Formula, Space group, System, measured, Functional, Remark, Result
LiHfS₂, "P6₃/mmc, no. 194", -, -, rev-vdW-DF2, -, density ρ 6.09 g cm⁻³; energy relative to the most stable decomposition products 9 meV atom⁻¹; DOS at the Fermi level 0.61 per eV per atom
SrCa₃Mg₄Si₄, "P6̄m2, no. 187", -, -, r2SCAN meta-GGA, -, volume per atom 24.6 Å³ per atom
BiSbB₆O₁₂, "P2, no. 3", -, -, r²SCANh, -, calculated E_gap 5.10 eV
V₇Fe₉Sb₈(111) surface, "F4̄3m, no. 216", -, -, r2SCAN meta-GGA, -, γ_surf 1.42 J m⁻²
In₃AlSe₄, "P3m1, no. 156", -, -, HSE06 hybrid DFT, -, calculated E_gap 1.60 eV
TaWReBe(311) surface, "F4̄3m, no. 216", -, -, r2SCAN meta-GGA, perhaps lowered by a distortion, γ_surf 2.08 J m⁻²
SrNdGaO₄, "Cmcm, no. 63", -, -, HSE06 hybrid DFT, 4f levels left out, calculated smallest direct gap 4.83 eV; calculated fundamental gap including spin–orbit effects 4.82 eV
LiMg₃HgAuAl₂O₈, "P2/m, no. 10", -, -, "an independent-particle absorption spectrum (r²SCAN, shifted to HSE06's gap)", -, calculated energy of the absorption threshold above the fundamental gap 0.04 eV; birefringence at a wavelength of 589 nm 0.443; RI at 589 nm 2.48
GeSi₈As₇, "P2/m, no. 10", -, -, HSE06 hybrid DFT, -, calculated E_gap 0.94 eV
Fe2Sn3Sb, Fmm2, (101) surface, -, r2SCAN meta-GGA, -, γ_surf 0.65 J m⁻²
InAlSe₃, "Cmc2₁, no. 36", -, -, DD-r²SCANH with spin-orbit coupling, -, "smallest vertical gap relative to the band gap Eg, both from DD-r2SCANH 0.11 eV"
Ni₄Al₃Ge, "Im3̄m, no. 229", -, -, r2SCAN meta-GGA, -, formation energy -0.52 eV per atom
ScTiO₂(BO₃), "Cc, no. 9", -, -, r2SCAN meta-GGA, -, volume per atom 10.2 Å³ per atom
NiAl₈Ge, "P4/mmm, no. 123", spin-orbit: if heavy, -, r²SCAN with the coupling to phonons, -, "r2SCAN electronic specific heat coefficient γ, including any spin-orbit correction 11.96 mJ/(mol K²)"
chalcopyrite AgAlSe₂, "I4̄2d, no. 122", -, "density 5.07 g/cm³ (chalcopyrite, X-ray)", r²SCAN+rVV10, -, density ρ 5.01 g cm⁻³; energy relative to the most stable decomposition products -39 meV atom⁻¹; cohesion energy 3.79 eV per atom
ScAsS, P3m1, -, -, r2SCAN meta-GGA, -, density ρ 3.96 g cm⁻³; cohesion energy 4.75 eV per atom; DOS at the Fermi level 0.20 per eV per atom
ZnTcO₃, "R3c, no. 161", -, -, HSE06 hybrid DFT, -, calculated smallest direct gap 2.97 eV
KBa₂SiO₄F, "I4/mcm, no. 140", -, -, r2SCAN meta-GGA, -, magnetic moment 0.00 Bohr magnetons per atom
Cu12Si3S8, Fm-3m, (100) surface, -, r2SCAN meta-GGA, -, γ_surf 0.28 J m⁻²
LiMgGeSi₂N₅(101̄) surface, "P2₁, no. 4", -, -, r2SCAN meta-GGA, -, γ_surf 1.43 J m⁻²
Mo₂B(101) surface, "I4/m, no. 87", -, -, r2SCAN meta-GGA, -, γ_surf 3.19 J m⁻²
AgSbO3, F-43m, temperature: 300, -, "Boltzmann equation in PET-MAD, on a structure that the potential relaxed and DFT didn't", -, "average κL at room temperature (MLIP, BTE) 1.70 W/m·K; highest principal lattice thermal conductivity at room temperature from the Peierls–Boltzmann equation with a machine-learned force field 1.70 W/m·K; κL along the lowest-κ direction at room temperature (MLIP, BTE) 1.70 W/m·K; κL,max/κL,min at room temperature (MLIP, BTE) 1.00; Tr(κL)/3 of the isotope-pure crystal at room temperature from the phonon Boltzmann equation with an ML interatomic potential 1.71 W/m·K; MLIP-predicted mean relative line width of the phonon modes at room temperature from the Peierls-Boltzmann equation 5.21 %"
Mg₂NbO₂F₃, "Pmn2₁, no. 31", temperature: 300, -, "Boltzmann equation in PET-MAD, on a structure that the potential relaxed and DFT didn't", -, "average κL at room temperature (MLIP, BTE) 13.46 W/m·K; highest principal lattice thermal conductivity at room temperature from the Peierls–Boltzmann equation with a machine-learned force field 23.01 W/m·K; κL along the lowest-κ direction at room temperature (MLIP, BTE) 3.87 W/m·K; κL,max/κL,min at room temperature (MLIP, BTE) 5.94; Tr(κL)/3 of the isotope-pure crystal at room temperature from the phonon Boltzmann equation with an ML interatomic potential 13.60 W/m·K; MLIP-predicted mean relative line width of the phonon modes at room temperature from the Peierls-Boltzmann equation 1.01 %"
Y2ThSi12O4, R-3m, (10-11) surface, -, r2SCAN meta-GGA, perhaps lowered by a distortion, γ_surf 1.42 J m⁻²